Computed values

Formula; Space group; System; Functional; Remark; Relative energy vs. the C2/m ordering with 44% heteroatomic pairs [meV per atom]
trigonal Zr₃CN₂; P3̄m1; -; SevenNet-l3i5 (machine-learned potential); -; 3.242
trigonal Sc₂InN₃; P3̄m1; -; MACE-MPA-0 (machine-learned potential); -; 14.86
Sc2AlN3; C2/m; C2/m order with 39% unlike pairs; PET-OMAD-S+D3(BJ) (machine-learned potential); -; 6.444
monoclinic Zr₂TiN₃; C2/m; -; DFT (PBEsol); doubtful: it includes the strain energy of another functional's geometry; -5.730